Computed values

With r2SCAN with HSE06 band edges, we obtain for a sulfur-for-oxygen substitution (S_O) in ordered Hf₀.₅Zr₀.₅O₂ in P2₁ (ordered alloy structure, 2a position with a local environment of 2 Zr, 1 Hf and 1 O, site–neighbour distances averaging 2.21 Å) a no-phonon line energy for electron trapping by the defect in charge state +2 of 3.55 eV, a Franck-Condon shift d_FC for capture of an electron by a center of charge +2 of 2.60 eV, an average phonon energy for electron capture in charge state +2 of 42 meV, a lower limit of the Huang-Rhys parameter for electron capture at q = +2 of 62.1, a classical electron capture barrier ΔE_b (initial charge +2) of 0.09 eV and a PL band width W(300 K) for electron capture by the +2 state of 0.95 eV.